First-principles data

compound & space group & theory & formation enthalpy [eV/atom] \\
\hline
MnFe$_{2}$Co$_{3}$ & P-3m1 & r2SCAN & -0.23 \\
KTlSc$_{4}$Te$_{8}$ & C2/m & PBEsol & -1.00 \\